DFT results

* decomposition Mo(PF3)6* → Mo(PF3)5* + PF3* on MoSi2(110) (tetragonal, Mo/Si-terminated): harmonic transition-state theory on RPBE//rev-vdW-DF2 (remark: only an estimate, as no saddle converged) 300 °C reverse rate constant per site at unit coverages, log10(k/s⁻¹) -0.7, log10 of the reactive sticking coefficient at 300 °C -22.4
* dissociation of adsorbed AlH(CH3)2 into adsorbed AlH(CH3) and CH3 on the Al/Rh-terminated RhAl(110) surface bearing 3.0 PF3 per nm², supercell area of 1.01 nm²: harmonic transition-state theory on optB88-vdW//rev-vdW-DF2 (remark: the same calculation in rev-vdW-DF2 missed its lab check on clean surfaces' barriers; a bond is so stretched that an adsorbate may be little more than its pieces; the layer rearranges into a higher form than its reference, and a lower one may exist) 300 °C reverse rate constant per site at unit coverages, log10(k/s⁻¹) 6.5
* surface reaction SiH3Cl_ad → SiH2Cl_ad + H_ad on Si-terminated NbSi2(10-12) in the presence of 16.3 coadsorbed F per nm², supercell area of 1.53 nm²: harmonic transition-state theory on rev-vdW-DF2 (remark: this method missed its lab check on clean surfaces' barriers; the surface itself rearranges; an adsorbed state may be short-lived; the layer rearranges into a higher form than its reference, and a lower one may exist; the layer has a lower arrangement that the search missed; the layer rearranges into a lower form than its reference; may include a further rebuilding of the surface; only an estimate, as no saddle converged; may be too fast, as any rise to the separated fragments isn't counted) 300 °C reverse rate constant per site at unit coverages, log10(k/s⁻¹) 9.7
* the reaction Ru(cymene)* + O* → Ru(cyclo[C(C(CH3)2)CHCHC(CH3)CHCH])* + OH* on Ru(0001), cymene: p-cymene: harmonic transition-state theory on rev-vdW-DF2 (remark: this method missed its lab check on barriers; an adsorbate's ring lies on the surface, and has nearly left its metal; the barrier may be too low, as DFT didn't follow the whole path) 300 °C reverse rate constant per site at unit coverages, log10(k/s⁻¹) 3.2
* bond scission of adsorbed CoH(PF3)4 that gives Co(PF3)4* and H* on cobalt (0001): harmonic transition-state theory on RPBE//rev-vdW-DF2 (remark: it probably has a faster way to split) 300 °C reverse rate constant per site at unit coverages, log10(k/s⁻¹) 13.1, log10 of the reactive sticking coefficient at 300 °C -16.5
* reaction Ti(N(CH3)2)3(Cp)* → Ti(N(CH3)2)2(Cp)* + N(CH3)2* on Si/Ti-terminated C54-TiSi2(131) (axes a < b < c): harmonic transition-state theory on r2SCAN+rVV10//rev-vdW-DF2 (remark: the same calculation in rev-vdW-DF2 missed its lab check on barriers) 300 °C reverse rate constant per site at unit coverages, log10(k/s⁻¹) -14.9, log10 of the reactive sticking coefficient at 300 °C 0.0
* bond scission of adsorbed Zn(C2H5)2F that gives Zn(C2H5)2* and F* on tungsten (110): harmonic transition-state theory on rev-vdW-DF2 (remark: this method missed its lab check on barriers; further bonds break past the saddle) 300 °C reverse rate constant per site at unit coverages, log10(k/s⁻¹) 11.0
* (chd)Rh* + O* -> (cyclo[CH2CHCHCHCHCH])Rh* + OH* on rhodium(211), chd: 1,3-cyclohexadiene: harmonic transition-state theory on optB88-vdW//rev-vdW-DF2 (remark: the same calculation in rev-vdW-DF2 missed its lab check on barriers; an adsorbate's ring lies on the surface, and has nearly left its metal) 300 °C reverse rate constant per site at unit coverages, log10(k/s⁻¹) -0.9
* N2H4* → 2 NH2* on Cp-precovered Mo(321) (2.4 Cp/nm²), 1.67 nm² cell: harmonic transition-state theory on rev-vdW-DF2 (remark: this method missed its lab check on clean surfaces' barriers; the layer rearranges into a lower form than its reference; the layer has a lower arrangement that the search missed) 300 °C reverse rate constant per site at unit coverages, log10(k/s⁻¹) -18.4
* CH3OH(a) → CH3(a) + OH(a) on fluorine-precovered iridium (211) at 12.8 F nm⁻², supercell area of 1.09 nm²: harmonic transition-state theory on optB88-vdW//rev-vdW-DF2 (remark: the same calculation in rev-vdW-DF2 missed its lab check on clean surfaces' barriers; the layer rearranges into a higher form than its reference, and a lower one may exist; the barrier may be far too high, as the path may not begin at the reactant's lowest pose) 300 °C reverse rate constant per site at unit coverages, log10(k/s⁻¹) 5.7
* reaction SiCl* → Cl* + Si* on Ru/Si-terminated CsCl-type RuSi(110) precovered with 6.2 P per nm², supercell area of 0.97 nm²: harmonic transition-state theory on optB88-vdW//rev-vdW-DF2 (remark: the same calculation in rev-vdW-DF2 missed its lab check on clean surfaces' barriers; the surface itself rearranges; the barrier may be too high, as the path starts above the reactants' lowest state) 300 °C reverse rate constant per site at unit coverages, log10(k/s⁻¹) 12.6
* the reaction SiHCl3* → SiHCl2* + Cl* on Ni/Si-terminated NiSi(111) precovered with 8.6 CO per nm², 1.16 nm² cell: harmonic transition-state theory on optB88-vdW//rev-vdW-DF2 (remark: the same calculation in rev-vdW-DF2 missed its lab check on clean surfaces' barriers; the surface itself rearranges; the layer rearranges into a higher form than its reference, and a lower one may exist; the barrier may be too high, as the path starts above the reactants' lowest state; further bonds break past the saddle) 300 °C reverse rate constant per site at unit coverages, log10(k/s⁻¹) -7.8
* reaction AlH(CH3)2* → AlH(CH3)* + CH3* on Al-terminated Al3Ti(110) precovered with 3.6 CH3CH(CH3)O per nm², supercell area of 1.4 nm²: harmonic transition-state theory on RPBE//rev-vdW-DF2 (remark: the layer rearranges into a higher form than its reference, and a lower one may exist; only an estimate, as no saddle converged; may be too fast, as any rise to the separated fragments isn't counted) 300 °C reverse rate constant per site at unit coverages, log10(k/s⁻¹) 6.3
* splitting of Ru(C2H4)Cl(CO)3* into RuCl(CO)3* + C2H4* on the mixed aluminum/ruthenium-terminated RuAl(110) surface: harmonic transition-state theory on rev-vdW-DF2 (remark: this method missed its lab check on barriers; no saddle was found on the path) 300 °C reverse rate constant per site at unit coverages, log10(k/s⁻¹) 4.0
* CH3CH(CH3)CH3* → CH3C(CH3)CH3* + H* on the Al-terminated NiAl(100) surface: harmonic transition-state theory on RPBE//rev-vdW-DF2 300 °C reverse rate constant per site at unit coverages, log10(k/s⁻¹) -0.7, log10 of the reactive sticking coefficient at 300 °C -17.0
* the reaction CH3* → CH2* + H* on Si-terminated Mo3Si(110) precovered with 7.4 CH3 per nm², 1.35 nm² cell: harmonic transition-state theory on r2SCAN+rVV10//rev-vdW-DF2 (remark: the same calculation in rev-vdW-DF2 missed its lab check on clean surfaces' barriers; the layer rearranges into a lower form than its reference; the layer has a lower arrangement that the search missed; the barrier may be too high, as the path starts above the reactants' lowest state) 300 °C reverse rate constant per site at unit coverages, log10(k/s⁻¹) 6.9
* reaction Al(CH3)3* → Al(CH3)2* + CH3* on Al-terminated Al3Ta(110) precovered with 8.6 CH3O per nm², supercell area of 1.4 nm²: harmonic transition-state theory on optB88-vdW//rev-vdW-DF2 (remark: the same calculation in rev-vdW-DF2 missed its lab check on clean surfaces' barriers; the surface itself rearranges; the layer rearranges into a higher form than its reference, and a lower one may exist; an adsorbed state may be short-lived; the layer has a lower arrangement that the search missed; the saddle has no imaginary mode on a rigid slab; getting through the layer probably has a higher barrier) 300 °C reverse rate constant per site at unit coverages, log10(k/s⁻¹) -8.3
* reaction ScI* + H* → Sc* + HI* on Sc/Si-terminated ScSi(010) (axes c < a < b): harmonic transition-state theory on r2SCAN+rVV10//rev-vdW-DF2 (remark: the same calculation in rev-vdW-DF2 missed its lab check on barriers; the saddle is mainly another motion than the bond's breaking) 300 °C reverse rate constant per site at unit coverages, log10(k/s⁻¹) 12.9
* the reaction Zr(C2H5)Cp2Cl* + H* → ZrCp2Cl* + C2H6* on Al-terminated D023-ZrAl3(110): harmonic transition-state theory on r2SCAN+rVV10//rev-vdW-DF2 (remark: the same calculation in rev-vdW-DF2 missed its lab check on barriers) 300 °C reverse rate constant per site at unit coverages, log10(k/s⁻¹) -2.4
* CH2CH* → C2H2* + H* on Si/Ti-terminated Ti5Si3(0001): harmonic transition-state theory on optB88-vdW//rev-vdW-DF2 (remark: the same calculation in rev-vdW-DF2 missed its lab check on barriers; the program warned about an electronic state; no saddle, as the path falls straight to the products) 300 °C reverse rate constant per site at unit coverages, log10(k/s⁻¹) -3.7
* reaction Hf(N(CH3)2)2CpN* → Hf(N(CH3)2)2(Cp)* + N* on Hf/N-terminated HfN(100): harmonic transition-state theory on rev-vdW-DF2 (remark: this method missed its lab check on barriers; a lower minimum than the products' lies just after the saddle; only an estimate, as no saddle converged) 300 °C reverse rate constant per site at unit coverages, log10(k/s⁻¹) 10.0
* reaction Si3H8* → SiH3SiH2SiH2* + H* on Si-terminated TaSi2(10-12) precovered with 3.9 N(CH3)2 per nm², supercell area of 1.53 nm²: harmonic transition-state theory on rev-vdW-DF2 (remark: this method missed its lab check on clean surfaces' barriers; the surface itself rearranges; the layer rearranges into a higher form than its reference, and a lower one may exist; an adsorbed state may be short-lived) 300 °C reverse rate constant per site at unit coverages, log10(k/s⁻¹) 6.0
* reaction Mo(NH2)Cp2* + H* → Mo(NH2)(Cp)* + CpH* on Mo/N-terminated β-Mo2N(001): harmonic transition-state theory on RPBE//rev-vdW-DF2 (remark: only an estimate, as no saddle converged) 300 °C reverse rate constant per site at unit coverages, log10(k/s⁻¹) -9.8
* reaction Cu(CF3C(O)CC(CF3)O)(vtms)* → Cu(vtms)* + CF3C(O)CC(CF3)O* on Al/Cu-terminated θ-CuAl2(101), vtms: vinyltrimethylsilane, SiC5H12: harmonic transition-state theory on optB88-vdW//rev-vdW-DF2 (remark: the same calculation in rev-vdW-DF2 missed its lab check on barriers; the saddle has no imaginary mode on a rigid slab) 300 °C reverse rate constant per site at unit coverages, log10(k/s⁻¹) 7.0